P21/c HfO₂ with 3.12% of the cations replaced by Ca and 3.12% by W, fully relaxed, single Hf₃₀CaWO₆₄ SQS; r²SCAN+rVV10; average low-frequency dielectric constant at constant strain: 17.9; smallest principal component of the clamped static dielectric tensor: 14.5; intermediate principal static κ at fixed strain: 18.7; highest principal component of the static clamped-strain permittivity: 20.4
the reaction NiCp(NO)* → Ni(cyclo[CCHCHCHCH])(NO)* + H* on Al-terminated NiAl(100); RPBE//rev-vdW-DF2 (remark: it probably has a faster way to split); transition-state energy referenced to the vapor-phase reactant: -0.94 eV
tetragonal hafnium(IV) silicate [I4₁/amd, #141], silicon-phosphorus pair (Si_Hf–P_Si), defect charge -1, C1 point symmetry; PBEsol at r²SCAN's lattice; average distance between the defect P atom and 4 neighboring O atoms: 1.549 Å
zinc-blende InP [F-43m], N on P's site next to S on P's site, charge +1, Cs symmetry, local vibrational mode: the highest of 3, mainly a stretch of In-N; DFT (r2SCAN); harmonic vibrational wavenumber: 458 cm⁻¹; ω_harm (64-site cell, 1 k-point): 461 cm⁻¹; harmonic wavenumber after ¹⁴N → ¹⁵N isotopic substitution at the defect N atom: 443 cm⁻¹
the reaction Si2H6* → 2 SiH3* on Si-terminated C54-TiSi2(111) precovered with 10.3 CH3 per nm², 1.36 nm² cell; r²SCAN+rVV10//rev-vdW-DF2 (remark: the same calculation in rev-vdW-DF2 missed its lab check on clean surfaces' barriers; the layer has a lower arrangement that the search missed; the barrier may be too high, as the path starts above the reactants' lowest state; the surface itself rearranges; the program warned about an electronic state; counts from the reactant's rearranged layer; the top may be too high, as its layer is in a higher form than the reactant's; may include a further rebuilding of the surface; the barrier may be too low, as DFT didn't follow the whole path); transition-state energy referenced to the vapor-phase reactant: 3.26 eV
β-Si₃N₄(0001) with 6.0 × 10¹⁴ NH₂/cm² and 6.0 × 10¹⁴ NH/cm², etch step (*N)2(*NH)SiF + HCl(g) + NH3(g) → (*N)2SiClF···*NH2 + NH3(g) (HCl adding across the Si-N back bond (to *NH), with NH3 as the proton's relay), cell area 1.50 nm²; rev-vdW-DF2//r²SCAN+rVV10 (remark: not checked against measurements; a proton is already shared or passed in the adsorbed state); energy of co-adsorption of both molecules prior to reaction (exothermic negative): -1.60 eV
c-boron nitride, nickel replacing boron, charge -1, spin 1, about Cs symmetry, nucleus: B with 4 N at 1.50 to 1.59 Å, 2.54 Å from the atom with the most spin, mean of 2 alike; hybrid DFT (HSE06) (remark: in a test radical the isotropic part was over 25% off the all-electron value); smallest-magnitude principal value of the ¹¹B hyperfine tensor: 1.59 MHz; principal ¹¹B hyperfine coupling constant with the second-largest absolute value: 1.95 MHz; largest-magnitude principal value of the ¹¹B hyperfine tensor: 5.54 MHz; core contribution to A_iso(¹¹B): -0.03 MHz
aluminium trifluoride, F primary knock-on atom (PKA), 176-atom α-AlF₃ supercell at 0 K, 2-fold Al-coordinated recoil atom, v ∥ [0.86 0.14 -1 0.32], 29° to the nearest bond, b = 0.9 Å for the Al atom 1.6 Å ahead, one trajectory, T_recoil = 29.7 eV; DFT (r2SCAN) (remark: not checked against measurements); stored defect energy after relaxation: 5.49 eV
planar-constrained hexagonal h-AlN with 25% of the cations replaced by Dy, fully relaxed, single Al₃₆Dy₁₂N₄₈ SQS; r²SCAN+rVV10; V per cation: 23.18 Å³; lattice constant ratio (c/a): 1.300
rhombohedral IGZO [R3m, #160], rhenium replacing indium, ordered cell, q = +1, 3 unpaired spins, no phonon-electron scattering, n_def = 1e20 cm⁻³, isotropic average; r²SCAN + T-matrix and Boltzmann transport (remark: this method missed its lab check on dopants that give free carriers; the defect's scattering is probably a little low; leaves out scattering by the defect's spin or reorientation; the real, disordered material conducts heat much less well); lattice thermal conductivity at room temperature with a boundary scattering length of 20 nm: 5.46 W m-1 K-1; lattice thermal conductivity at room temperature with a boundary scattering length of 100 nm: 9.61 W m-1 K-1; lattice thermal conductivity at room temperature with a boundary scattering length of 1000 nm: 16.0 W m-1 K-1
tetragonal Ta₄N₃ [I4/mmm, #139], NaCl-derived structure with ordered structural vacancies; PBEsol on r²SCAN geometries; E_f: -1.10 eV atom⁻¹
beta-Ga2O3 [C2/m], Li on Ga's site next to Sn on Ga's site, charge +1, spin 1, on the Ga site with 4 O at a mean 1.84 Å and the Ga site with 6 O at a mean 2.00 Å, about Cs symmetry, nucleus: Ga with 4 O at 1.82 to 1.86 Å, 3.31 Å from the atom with the most spin, mean of 2 alike; DD-PBE0 on HSE06 geometries; net spin within the atom's Voronoi cell: -0.002 electrons
amorphous In-Zn oxide (In:Zn = 2:1), Zn atom (bonded to 4 O; to 5 O without the defect; 2.87 Å from the defect) at interstitial H (charge -1; as H on metal; nearest metals In at 1.8 Å, In at 2.0 Å, Zn at 2.9 Å, Zn at 3.1 Å and In at 3.4 Å); LAK on r²SCAN geometries (remark: such values missed their lab check; a learned potential made the glass; usually not the lowest form at this charge; the sign means little, as η is near 1); ⁶⁷Zn NMR quadrupolar coupling parameter C_Q: -23.5 MHz
amorphous multicomponent oxide with In, Ga and Zn cations in a mole ratio of 3:2:1, O atom (bonded to 4 In; 3.24 Å from the defect) at interstitial H (charge -1; as H on metal; nearest metals In at 1.8 Å, Zn at 2.1 Å, Ga at 2.7 Å, Zn at 3.1 Å and Ga at 3.5 Å); HSE06 on r²SCAN geometries (remark: such values missed their lab check; a learned potential made the glass; usually not the lowest form at this charge); ¹⁷O QCC (C_Q): -1.84 MHz
orthorhombic Cu₃Al [Pmmn, #59], freestanding 0.45-nm-thick (001)-oriented thin film, 4 atomic planes, both surfaces mixed Al-Cu, terminating cut 0.77 Å above the next Cu plane, b longer than a, at 300 K, conduction along [100]; PBEsol on rescaled r²SCAN geometries (remark: not checked against measurements); ballistic-limit G/W: 6.62 G₀/nm; G_ballistic/A: 1.15 ×10¹⁵ S/m²; ballistic conductance per unit area relative to bulk: 1.09; σ/σ_bulk (same constant τ): 0.993
amorphous Si₄₄O₆₆ (SiOₓ, x = 1.5), reaction Si-Si + H2 → Si-H + H-Si of one molecule with one Si-Si bond, site picked for a low transition state and a low product: 2.36 Å bond, attacked Si coordinated by 2 O and 2 Si, leaving Si coordinated by 2 O and 2 Si at 100°, 101°, 108° to the bond; rev-vdW-DF2 on r²SCAN+rVV10 geometries (remark: barely checked against measurements; the glass is a bond-switching model; other bonds change too; probably about 0.2 eV too low, to judge by coupled cluster on molecules; the highest of 2 saddles); E_TS (vs. free gas + empty glass): 1.79 eV; activation energy E_a from the lowest-energy pre-reaction state at the bond: 1.41 eV
W diffusion along the (11-23)[1-100] symmetric tilt grain boundary in hcp Ru; RPBE (remark: the same calculation in r2SCAN missed its lab check); E_seg relative to the most stable bulk Ru site (negative = bound): -0.27 eV
hexagonal zirconium [P6₃/mmc, #194], manganese interstitial migration; PBEsol on r²SCAN geometries (remark: not checked against measurements; activation energies built on it missed their lab check); energy barrier for migration parallel to [001]: 0.32 eV; migration barrier in all three dimensions: 0.32 eV
RuO₄ adsorbed on silicon (100)-(2×1) terminated with one F per dimer atom, coverage 0.85 per nm², reacted: split into RuO2 (on Si) and 2 × O (on Si), 2 Ru-O bonds opened; ωB97M-V//r²SCAN+rVV10 (remark: not checked against measurements; other products may be lower); energy of reactive adsorption from the gas phase, negative for exothermic adsorption: -9.05 eV
a free-standing (101) film of 8 cation layers cut from polar orthorhombic (Pca21) Hf0.5Zr0.5O2, polar axis c, Hf and Zr in alternate planes, with 1 × (3 O replaced by 2 N) on each face per 37 Å² cell, faces named by its polarization as cut; r²SCAN+rVV10 (remark: not checked against measurements; the film left that phase as it relaxed, and what it became depends on the search; the bare film is only metastable); ΔE_rxn for the bare film reacting with NH₃ to release H₂O, per 3 O exchanged for 2 N (negative = exothermic): 4.206 eV
amorphous indium zinc oxide with an atomic In:Zn ratio of 1:2, H atom (of a hydroxyl; nearest O at 0.967 and 2.26 Å; its O has In at 2.18 Å (which has 6 O), In at 2.19 Å (6 O)) at an O vacancy holding two H (charge +2; as one H on metal and a hydroxyl; the missing O was bonded to 2 In and 2 Zn; nearest metals Zn at 1.9 Å, In at 2.4 Å, Zn at 2.7 Å, In at 2.7 Å and Zn at 3.1 Å); HSE06 on r²SCAN geometries (remark: such values missed their lab check, which had only other elements; a learned potential made the glass); ²H quadrupolar coupling constant (C_Q): 0.298 MHz; quadrupolar asymmetry parameter η_Q: 0.06
gas-phase ligand exchange V(N(CH3)2)4 + AlCl3 → V(N(CH3)2)3Cl + Al(N(CH3)2)Cl2; ωB97M-V//ωB97X-D3(BJ) (remark: not checked against measurements); ΔH_rxn at 298 K: -28.1 kJ/mol; molar Gibbs energy change on reaction at 100 °C and a pressure of 1 bar: -38.7 kJ/mol; molar Gibbs energy change on reaction at 200 °C and a pressure of 1 bar: -41.6 kJ/mol; molar Gibbs energy change on reaction at 300 °C and a pressure of 1 bar: -44.4 kJ/mol; molar Gibbs energy change on reaction at 400 °C and a pressure of 1 bar: -47.2 kJ/mol
quartz (silicon(IV) oxide) [P3₂21, #154], sodium-nitrogen pair (Naᵢ–N_O), charge +1, spin 1/2, about C1 symmetry, nucleus: O with 2 Si at 1.60 to 1.61 Å, 2.69 Å from the atom with the most spin; hybrid DFT (HSE06); oxygen-17 hyperfine interaction tensor eigenvalue closest to zero: 1.08 MHz; ¹⁷O HFC principal value A_ii (second largest in magnitude): 1.28 MHz; ¹⁷O A-tensor eigenvalue of largest magnitude: -10.3 MHz; core-polarisation term of the isotropic ¹⁷O HFCC: 2.84 MHz
the aqueous cleavage of the Ga-O bond of [Ga(OH)3-OSi(OH)3]⁻ (a cluster model of a silicate of Ga) by OH⁻, 3 further explicit waters, etchant at 1 mol/L, hydrolysis; ωB97M-V/SMD//B3LYP-D4 (remark: this method missed its lab check; continuum solvation is poor at so high a charge; the metal has fewer neighbors than in many solids, so may react far more easily than its film; the metal may hold too few waters; ωB97M-V's barriers on metals are below measured ones; forms with a further bridge, which can be much lower, were left out); effective activation Gibbs energy at 25 °C (maximum rise above the lowest preceding minimum, reactants included): 29.3 kJ/mol; lg(k/s⁻¹) per bond from Eyring theory at 25 °C and c(etchant) = 1 mol/L: 7.7
4H-carborundum, vacancy-chlorine pair (v_Si–Cl_C), hk configuration, C(h) and Si(k) sites, total magnetic moment 2 μ_B for q = +1 and 1 μ_B for q = 0; DD-r²SCAN (remark: the spin is unsure; such values missed their lab check); Franck–Condon energy E_FC in final charge state +1, from the ground-state geometry of initial charge state 0: 0.35 eV; Huang–Rhys factor in charge state +1, starting from the geometry of charge state 0: 5.1; ħΩ (charge +1, +1/0 configuration coordinate): 58 meV; Franck–Condon energy E_FC in final charge state 0, from the ground-state geometry of initial charge state +1: 0.35 eV; Huang–Rhys factor in charge state 0, starting from the geometry of charge state +1: 5.0; ħΩ (charge 0, +1/0 configuration coordinate): 61 meV
O/Cu(111) at a coverage of 9.1 atoms/nm², recoil ejection of O from the surface, primary knock-on atom O in the topmost position, 3 O–Cu bonds to the slab, directed along the normal toward vacuum, 0.66 nm² cell, 0 K; PBEsol on r²SCAN geometries (remark: the same calculation in r2SCAN missed its lab check on differences between elements' cohesive energies); energy cost of removing a neutral oxygen atom with all atomic positions fixed: 6.87 eV
thermal ALD of tungsten on W(110) with W(CH₃)₆ as the precursor, followed by O₂ and then H₂, doses: 10 Pa for 2 s then 100 Pa for 10 s then 100 Pa for 10 s, with 5 s purges; a mean-field microkinetic model on r²SCAN+rVV10//rev-vdW-DF2 (worse than guessing on published processes) (remark: this model missed its lab check; the model has no sink for the precursor's carbon, so any that stays limits growth; saturation is unsure, as dense layers rebuild the surface; self-limited growth); net growth per cycle (GPC) of W at 300 °C: 1.8 atoms/nm²; net growth per cycle (GPC) of W at 400 °C: 1.8 atoms/nm²
clean monoclinic HfO₂(001) slab, surface Hf atom (bonded to 5 O, and to N of the adsorbate; 0.8 Å below the adsorbate-free surface's top heavy atom) beside intact adsorbed HNMe2, adsorbate coverage of 0.95 per nm²; r²SCAN ΔSCF on r²SCAN+rVV10 geometries (remark: its lab check passed, but had no case like this; the surface is metastable, as it has a lower form; its calibration, in a metal, may not carry over; less sure for a transition metal in a compound); Hf 4f7/2 core-level binding energy (CLBE, from the surface's pre-adsorption vacuum level, aligned to one measured peak): 22.10 eV
cubic ruthenium monoaluminide [Pm-3m, #221], H_i-O_i defect pair, CsCl-type, 108 sites, 2.99 Å separation, no host atom shared as a neighbour, H surrounded by 2 Ru and 2 Al, O by 2 Al and 2 Ru; PBEsol on rescaled r²SCAN geometries (remark: not checked against measurements); binding energy (positive for attraction): -0.023 eV
bare Ni(111) surface, ordered monolayer of the amine C4H11N (R-NH2 → RNH2*, R = butyl); BEEF-vdW on rev-vdW-DF2 geometries (remark: not checked against measurements; a small difference, which magnifies errors); differential reaction energy per molecule from 3.85 to 4.81 molecules/nm² (negative = favorable): -0.5 eV; differential reaction energy per molecule from 4.81 to 5.50 molecules/nm² (negative = favorable): 0.5 eV
amorphous multicomponent oxide with In, Ga and Zn cations in a mole ratio of 2:3:1, O atom (bonded to 2 In and 1 Ga; 3.81 Å from the defect) at an O vacancy holding one H (charge -1; as H on metal; the missing O was bonded to 1 In and 2 Ga; nearest metals Ga at 1.7 Å, In at 1.8 Å, Ga at 2.1 Å, Ga at 3.0 Å and Ga at 3.5 Å); DFT (r2SCAN) (remark: such values missed their lab check; a learned potential made the glass; the structure isn't a minimum in HSE06; metals trap two of the electrons, and in HSE06 such forms are almost never as stable as charge +1; includes a lasting rearrangement of the glass); ¹⁷O QCC (C_Q): 4.90 MHz; quadrupolar asymmetry parameter η_Q: 0.27
α-Al2O3 [R-3c], Cr on Al's site, charge -1, spin 2, about C1 symmetry, nucleus: Cr with 6 O at 1.97 to 2.20 Å, part of the defect and with the most spin; hybrid DFT (HSE06); net spin within the atom's Voronoi cell: 3.636 electrons; integrated s spin density inside the atomic PAW sphere: 0.024 electrons; N_p↑ − N_p↓ in the atom's PAW sphere: 0.031 electrons; d-projected spin magnetization within the atom's PAW sphere: 3.587 electrons